Simulation summary

Compound & Space group & Theory & Result \\
\hline
Sb8S3 & R-3m, rhombohedral & r2SCAN+rVV10 & absorptance averaged over the solar spectrum in the opaque limit 45 %; visible transmittance T_vis at a film thickness of 10 nm 12 %; spectral width of the hyperbolic regime 0.00 eV; average interband dielectric loss factor ε″ over the 800–2500 nm band 21 \\
Rb2PaNp3O12 & P1, triclinic & r2SCAN shifted to the HSE06 gap & refractive index for 589 nm light polarised at an angle of 37° to the b-axis 1.95; refractive index for 589 nm light polarised at an angle of 28° to the a-axis 1.96; refractive index at 14° from [001] at a wavelength of 589 nm 1.98 \\
Cs2LiAgCl4 & P4mm, tetragonal & r2SCAN+rVV10 & average Bader volume of Cs 37.5 Å^3; average Bader volume of Li 3.8 Å^3; average Bader volume of Ag 20.1 Å^3; average Bader volume of Cl 32.9 Å^3 \\
NaSr2TeO6 & P21/c, monoclinic & DFT-HSE06 & theoretical E_g (direct) 0.82 eV \\
Cu2AsO4 & I41/amd, tetragonal & DFT-r2SCAN & stiffness coefficient c11 275 GPa; stiffness coefficient c12 166 GPa; stiffness coefficient c13 65.8 GPa; stiffness coefficient c33 40.3 GPa; stiffness coefficient c44 20.5 GPa; stiffness coefficient c66 36.1 GPa \\
Cs2HgPtCl6 & I4/mmm, tetragonal & r2SCAN+rVV10 & volume 29.4 Å^3/atom \\
CoNi5Pd2 & Immm & DFT-r2SCAN & magnetic moment 0.77 Bohr magnetons per atom \\
Sr2LaBiO6 & R-3, rhombohedral & DFT-r2SCAN & volume 16.2 Å^3/atom \\
IrPt2Ag & R-3m, rhombohedral & DFT-r2SCAN & electric field gradient V_zz at Ag -3.97 ×10²¹ V/m²; asymmetry parameter of the electric field gradient at Ag 0.00 \\
WMo8 & I4/mmm, tetragonal & DFT-r2SCAN & distance between nearest molybdenum atoms 2.73 angstrom; shortest W–Mo distance 2.73 angstrom \\
Sc6Sb2AsSe3 & C2/m, monoclinic & DFT-r2SCAN & 400–700 nm absorption cross section per volume of a sphere in water in the small-particle limit 14 μm²/μm³; 700–1350 nm absorption cross section per volume of a sphere in water in the small-particle limit 13 μm²/μm³ \\
YAu2Ga2 & I4/mmm & DFT-r2SCAN & average interband dielectric loss factor ε″ over the 800–2500 nm band 24 \\